Simulation summary

According to r²SCAN+rVV10, Hf₀.₅Zr₀.₅O₂ (polar orthorhombic, No. 29) doped with Y and P on 6.25% and 6.25% of the cation sites respectively (zero stress, single Hf₁₄Zr₁₄Y₂P₂O₆₄ SQS, single domain, axis 1 ∥ long axis, axis 3 ∥ P (fluorite reference)) (remark: not checked against measurements) has a piezoelectric stress coefficient e31 of -1.23 C m⁻², a piezoelectric stress coefficient e32 of -1.51 C m⁻², a piezoelectric stress coefficient e15 of 0.00 C m⁻² and a piezoelectric stress coefficient e24 of 0.72 C m⁻².

According to PBEsol, wurtzite-type GaN with lithium substituted on 16.7% and tantalum on 16.7% of the cation sites (no applied stress, one SQS realization with cell contents Ga₃₂Li₈Ta₈N₄₈, uniformly poled (one domain)) (remark: not checked against measurements; the gap is narrow, which makes responses unsure) has a piezoelectric stress coefficient e31 of -0.39 C m⁻², a piezoelectric stress coefficient e15 of -0.22 C m⁻² and an effective thin-film piezoelectric coefficient e31,f of -0.88 C m⁻².